Q: What does DFT (r2SCAN) give for orthorhombic ordered Hg0.75Zn0.25Se0.25Te0.75 (space group #25)?
A: The enthalpy of formation is -0.30 eV per atom.

Q: What does PET-OMAD-S (machine-learned potential) give for ScHfW4 (space group F-43m) (remark: without LO-TO splitting)?
A: The top zone-centre optical mode is 269 cm-1.

Q: What does AM05 give for monoclinic Cl5FSrZn2 (space group #8) (remark: doubtful: it includes the strain energy of another functional's geometry)?
A: The enthalpy of formation is -1.78 eV per atom.

Q: What does vdW-DF-C09 give for tetragonal KOSbSr2 (space group #123) (remark: without LO-TO splitting)?
A: The top zone-centre optical mode is 364 cm-1.

Q: What does DFT (PBEsol) give for tetragonal CuRh2RuTa8 (space group #139) (remark: without LO-TO splitting)?
A: The top zone-centre optical mode is 194 cm-1.

Q: What does DFT (PBEsol) give for orthorhombic Al2NP (space group #26)?
A: The polycrystalline longitudinal elastic wave velocity vl is 8.737 km s⁻¹, the S-wave velocity of the polycrystalline material is 4.783 km s⁻¹ and the elastic Debye temperature θD is 647.8 K.

Q: What does mBEEF give for Hf2Ti2Al3 (space group P6/mmm)?
A: The enthalpy of formation is -0.33 eV per atom.

Q: What does vdW-DF-cx give for Hg6ZnS2Se5 (space group R3m)?
A: The enthalpy of formation is -0.31 eV per atom.

Q: What does DFT (PBEsol) give for cubic AuLaYZn (space group #216)?
A: The cell volume per atom is 24.0 A^3/atom.

Task: estimate the vdW-DF-C09 result for monoclinic BiClS (space group #11) (remark: without LO-TO splitting).
Answer: top zone-centre optical mode 266 cm-1

Task: estimate the DFT (r2SCAN) result for hexagonal In2LaNi4Y (space group #187).
Answer: phonon-limited basal-plane resistivity at 300 K 18.44 μΩ cm, phonon-limited resistivity along the c axis at 300 K 46.30 μΩ cm, λe-ph 0.372 and electron mean free path (EMFP) at 300 K 5.952 nm

Q: What does DFT (r2SCAN) give for Cd4Se3S (space group P-43m)?
A: The mean κ_lat (T = 300 K) is 8.895 W/m·K and the Tr(κL)/3 at 300 K with zero isotopic mass variance is 9.221 W/m·K.

Q: What does MACE-MPA-0 (machine-learned potential) give for trigonal Au9HfTi2 (space group #164)?
A: The enthalpy of formation is -0.16 eV per atom.

Q: What does RS-DDH give for trigonal ordered Cd0.375Hg0.25Zn0.375S (space group #156) (at 3 GPa)?
A: The calculated bandgap energy is 1.79 eV.

Task: estimate the DFT (r2SCAN) result for orthorhombic NbTaV (space group #74) (+1.5% shear strain between [100] and [001]).
Answer: frequency of the lowest Γ-point optical mode (negative values denote imaginary frequencies) 97.15 cm-1

Q: What does rVV10 give for orthorhombic HgSeSn (space group #67) (+2% biaxial strain in the (001) plane, other dimensions held)?
A: The frequency of the lowest Γ-point optical mode (negative values denote imaginary frequencies) is -60.73 cm-1.

Task: estimate the MS0 result for orthorhombic BrCl3K2O2Os (space group #42).
Answer: calculated bandgap energy 2.07 eV

Q: What does HISS give for TaW3Mo3Al (space group R3) (on the lattice of TaNb3Mo3Al)?
A: The calculated bandgap energy is 0.00 eV.

Task: estimate the r2SCAN+SOC result for tetragonal HfPTi (space group #129).
Answer: average DOS within approximately ±0.4 eV of the Fermi level 0.494 states/eV per atom

Task: estimate the MACE-MPA-0 (machine-learned potential) result for cubic perovskite SrFeO3 (space group Pm-3m) (+1.5% uniaxial strain along [001]).
Answer: cell volume per atom 12.1 A^3/atom

Task: estimate the hybrid DFT (HSE06) result for tetragonal AgCdCuSiTe4 (space group #82).
Answer: lattice parameter a 6.258 angstrom, cell parameter along the c axis 12.21 angstrom, mass density 5.711 g/cm^3, nearest-neighbor distance averaged over all atoms 2.616 angstrom, min. Te–1NN distance 2.537 angstrom and distance from tellurium to the furthest atom in its first coordination sphere 2.870 angstrom

Q: What does hybrid DFT (HSE06) give for cubic F6GaY (space group #225)?
A: The cell volume per atom is 16.8 A^3/atom.

Task: estimate the DFT (r2SCAN) result for monoclinic Li2Pb2S3 (space group #12).
Answer: calculated minimum direct band gap 1.502 eV

Task: estimate the HISS result for WRh (space group Pmma) (remark: without LO-TO splitting).
Answer: top zone-centre optical mode 226 cm-1